First-principles data

At the r2SCAN level, Ta replacing Cd in ilmenite cadmium metastannate (space group R-3) (1 in every 8 substituted) shows a lattice parameter a of 5.561 Å, a cell length c of 14.85 Å, a ⟨d⟩ from the doped site to its 6 NNs of 2.029 Å and a change in cell volume per atom of 1.141 %.